clean (100)-oriented TiN surface, reaction RuCp2 → C10H9Ru* + H* (by C-H scission, with the H going to the surface's N; RuCp2 = bis(cyclopentadienyl)ruthenium) at a full inhibitor layer of trimethoxy(propyl)silane (bound by Si(nPr)(OMe)3 → SiC5H13O2* + CH3O*; 1.7 per nm²), less one molecule per cell,, surface cell area 1.78 nm², p = 10 Pa / transition-state theory on optB88-vdW//r²SCAN+rVV10 (remark: not checked against measurements; with estimated vibrations) / log10 of the rate constant of the reaction from the adsorbed state in s⁻¹ (250 °C) 3.5